{"formula": "β-Si3N4", "sg": "P6_3/m", "case": "silicon-site palladium (PdSi), charge +1, spin 1/2, about Cs symmetry, nucleus: Si with 4 N at 1.71 to 1.75 Å, 3.13 Å from the atom with the most spin", "xc": "DD-PBE0 on HSE06 geometries", "Voronoi atomic spin population ρ [electrons]": 0.002}